Calculated properties

Calculations on Y4NiGe8 (Pmm2) with DFT-r2SCAN yield an interband ε2 (3 eV) of 13 and an interband ε2 (5 eV) of 10. Calculations on RuAsTe (P21/c) with r²SCAN shifted to the HSE06 gap yield a refractive index at 589 nm (at 54° from c) of 4.83, a refractive index at 589 nm (along b) of 5.32 and a refractive index at 589 nm (at 30° from a) of 5.08.